DFT (r2SCAN) gives monoclinic La$_{3}$Mg$_{7}$Pt$_{4}$ (#12) an elastic constant (C44) of 35.5 GPa, an elastic constant (C55) of 17.6 GPa, an elastic constant (C66) of 21.2 GPa, an elastic constant (C15) of -3.3 GPa, an elastic constant (C25) of -0.1 GPa and an elastic constant (C35) of -1.3 GPa.

DFT (r2SCAN) predicts that monoclinic Sr$_{3}$Au$_{4}$Si$_{2}$ (#12) has an elastic constant (C46) of 1.1 GPa.

r²SCAN+rVV10 gives monoclinic BaAuSb$_{3}$ (#11) an elastic constant (C46) of 2.5 GPa.

DFT (r2SCAN) predicts that tetragonal YSi$_{2}$ has an elastic constant (C11) of 113 GPa, an elastic constant (C12) of 76.1 GPa, an elastic constant (C13) of 86.0 GPa, an elastic constant (C33) of 109 GPa, an elastic constant (C44) of 14.4 GPa and an elastic constant (C66) of 59.4 GPa.

r²SCAN+U predicts that monoclinic Sr$_{2}$HfMoO$_{6}$ (#14) has an elastic constant (C44) of 81.1 GPa, an elastic constant (C55) of 73.9 GPa, an elastic constant (C66) of 91.3 GPa, an elastic constant (C15) of 0.2 GPa, an elastic constant (C25) of 0.6 GPa and an elastic constant (C35) of -2.8 GPa.

DFT (r2SCAN) gives orthorhombic Cs$_{2}$CO$_{3}$ (#62) (remark: elastically unstable) an elastic constant (C11) of 25.0 GPa, an elastic constant (C12) of 18.9 GPa, an elastic constant (C13) of 18.7 GPa, an elastic constant (C22) of 53.3 GPa, an elastic constant (C23) of 19.5 GPa and an elastic constant (C33) of 37.4 GPa.

r²SCAN+U gives La2CoGeO6 (P21/c) an elastic constant (C44) of 86.7 GPa, an elastic constant (C55) of 85.0 GPa, an elastic constant (C66) of 71.2 GPa, an elastic constant (C15) of -2.1 GPa, an elastic constant (C25) of 5.3 GPa and an elastic constant (C35) of -6.9 GPa.

DFT (r2SCAN) gives tetragonal CaLa$_{5}$S$_{8}$ (#82) an elastic constant (C16) of 3.6 GPa.